1. nitrogen dangling bond with two Si neighbours and one Ga neighbour plus an added H atom, near the interface of Si3N4 grown on the polar faces of Al0.25Ga0.75N, 1.3 Å into amorphous Si3N4 from interface 1 (metal-polar Al0.25Ga0.75N(0001)/Si3N4): r2SCAN meta-GGA (remark: one site in one model; a lower structure may be missing; a form with H as a separate proton is probably lower; not checked against measurements) energy cost of removing the bound H as a free atom with the Fermi energy at the valence band edge Ev of Al0.25Ga0.75N 3.86 eV
2. β-gallium oxide (No. 12), oxygen-site vacancy next to lithium on the gallium site, Ga site: 4-fold O coordination, mean distance 1.84 Å, O site: 3-fold Ga coordination, mean distance 1.91 Å, net moment 2 μB (q = +2) and 1 μB (q = +1): DD-r2SCAN (remark: the host also self-traps holes; from an extrapolated curve; such barriers missed their lab check, and real ones can be far lower) classical activation energy for hole capture at charge +1, from the CC diagram 0.00 eV
3. fcc Ir(111) / Ir2Si-terminated MnP-type IrSi(101) junction, stack given from the bottom up, 12/3 in-plane cell matching, maximum strain 1.8%, parallel close-packed rows: LAK + Landauer transport (remark: the same calculation in r2SCAN missed its lab check on sharp joins of pure metals; an idealized interface; may not be converged) AR 6.42 fΩ m², mean electron reflectivity seen from the lower Ir 93.8 %, mean reflection probability, electrons incident from upper IrSi 49.5 %, Landauer conductance per unit area 0.1117 ×10¹⁵ S/m²
4. Hf0.5Zr0.5O2/SiO2 gate stack on Si(001), Hf atom (bonded to 5 O at 1.91 to 2.18 Å; 3.5 Å from the defect's centre; 2.8 Å into the amorphous Hf0.5Zr0.5O2 from the SiO2/Hf0.5Zr0.5O2 interface nearest the channel's lower face) at interstitial H (charge +1; 1.0 Å into the amorphous Hf0.5Zr0.5O2 from the SiO2/Hf0.5Zr0.5O2 interface nearest the channel's lower face) in a stack: PBEsol ΔSCF on HSE06 geometries (remark: atoms' shifts narrowly missed their lab check; one small model of the interface; without the defect, a final state kept from drawing electrons into an empty level; a final state kept from drawing electrons into an empty level; the frozen core made Hf's shifts 21% too large in test molecules) change in the same atom's Hf 4f binding energy on introducing the defect 0.16 eV, Hf 4f binding-energy shift excluding final-state screening, vs. the same atom with no defect 0.19 eV, Hf 4f chemical shift due to final-state effects, relative to the same atom in the defect-free system -0.03 eV
5. a-InGaZnO (In:Ga:Zn = 1:4:1), In atom (bonded to 5 O; to 6 O without the defect; 3.96 Å from the defect) at an O vacancy (charge +2; the missing O was bonded to 2 Ga and 1 Zn; nearest metals Zn at 2.0 Å, Ga at 2.4 Å, Ga at 3.0 Å, Zn at 3.5 Å and In at 3.6 Å): LAK on r2SCAN geometries (remark: such values missed their lab check, which had only other elements; a learned potential made the glass) C_Q (e²qQ/h) of ¹¹⁵In 166 MHz
6. gas-phase dissociative electron attachment e⁻ + LaPhCl2 → LaCl2⁻ + Ph: ωB97M-V//ωB97X-D3(BJ) (remark: not checked against measurements) thermodynamic threshold energy at 0 K 2.20 eV
7. La/H co-substituted polar orthorhombic ZrO2, La at 3.12% of the cation sublattice and H at 1.56% of the anion sublattice, zero stress, one Zr31LaO63H SQS supercell, best unconstrained minimum-energy path found for switching 32 f.u.: r2SCAN+rVV10 (remark: not checked against measurements; its saddle is one of uniform reversal) polarisation switching barrier 42.4 meV per formula unit
8. MeOH adsorbed on α-cristobalite SiO2(101) with 4.9 NH2 per nm², molecular adsorbate, areal density 0.61 nm⁻²: ωB97M-V//r2SCAN+rVV10 (remark: not checked against measurements; the surface is metastable, as it has a lower form) electronic adsorption energy ΔE_ads, exothermic negative -0.57 eV
9. Ho-substituted m-phase Hf0.5Zr0.5O2 (P21/c) with a Ho cation fraction of 18.8% and a compensating O-vacancy fraction of 4.69%, cell and ions relaxed to zero stress, single Hf13Zr13Ho6O61 SQS cell: r2SCAN+rVV10 lattice angle β 98.5 °, cell volume normalised by the number of cation sites 35.62 Å^3
10. BN (F-43m), Si on B's site next to a vacancy of N, charge -1, spin 1/2, about C1 symmetry, nucleus: B with 3 N at 1.54 to 1.61 Å and 1 Si at 2.02 Å, 2.7 Å from the atom with the most spin: HSE06 hybrid DFT (remark: in a test radical the isotropic part was over 25% off the all-electron value) isotropic ¹¹B hyperfine coupling constant 54.9 MHz, dipolar hyperfine coupling T of ¹¹B (A∥ = a_iso + 2T) 7.66 MHz
11. amorphous In-Ga-Zn oxide (In:Ga:Zn = 1:2:1), In atom (bonded to 6 O at 2.04 to 2.37 Å), defect-free, quenched sample 8: HSE06 on r2SCAN geometries (remark: such values missed their lab check, which had only other elements; a learned potential made the glass) C_Q (e²qQ/h) of ¹¹⁵In -371 MHz
12. elementary step SiCl2CH2CHCH2* → CH2CHCH2* + SiCl2* over (Ni,Si)-terminated NiSi(010) indexed with b < a < c: harmonic transition-state theory on optB88-vdW//rev-vdW-DF2 (remark: the same calculation in rev-vdW-DF2 missed its lab check on barriers; the saddle has no imaginary mode on a rigid slab) log10(kf/s⁻¹) at 200 °C 0.3, log10(kf/s⁻¹) at 300 °C 2.4, log10(kf/s⁻¹) at 400 °C 4.0, common logarithm of the rate constant of the back reaction in s⁻¹ per site, at 300 °C and unit coverages 3.8